First-principles data

* reaction 3/2 Al(C2H5)3(g) + IrCl(CO)3(g) → IrAl(s) + 1/2 Al(C2H5)Cl2(g) + 2 C2H4(g) + 2 C2H6(g) + 3 CO(g): rev-vdW-DF2 (remark: this method missed its lab check, putting depositions too far uphill) electronic energy of reaction -0.77 eV, free energy change of the reaction at 200 °C, 1 bar of each gas -4.05 eV, free energy change of the reaction at 300 °C, 1 bar of each gas -4.68 eV, free energy change of the reaction at 400 °C, 1 bar of each gas -5.30 eV
* reaction NiCp(NO)(g) + 5 H2O2(g) → Ni(s) + 5 CO2(g) + 15/2 H2(g) + NO(g): optB88-vdW//rev-vdW-DF2 (remark: this method missed its lab check, putting depositions too far uphill) electronic energy of reaction -12.65 eV, free energy change of the reaction at 200 °C, 1 bar of each gas -18.30 eV, free energy change of the reaction at 300 °C, 1 bar of each gas -19.19 eV, free energy change of the reaction at 400 °C, 1 bar of each gas -20.08 eV